We ran r²SCAN on Rb2Sb4O11 (C2/m) and found that its K_0 is 83 GPa.

We ran r²SCAN on NiPd2Te2 (P321) and found that its theoretical density is 8.62 g cm⁻³, its decomposition energy ΔE_d (compound minus competing phases) is 16 meV atom⁻¹, its cohesive energy per atom is 3.78 eV per atom and its electronic density of states at the Fermi level N(E_F) is 0.36 per eV per atom.

We ran r2SCAN+rVV10 on Al6AsP5 (Cm) and found that its K_0 is 89 GPa.

When K12Hg2BiTe5 (R-3m) is calculated with DD-r2SCANH with spin-orbit coupling, the DD-r2SCANH minimum direct gap minus fundamental gap is 0.14 eV.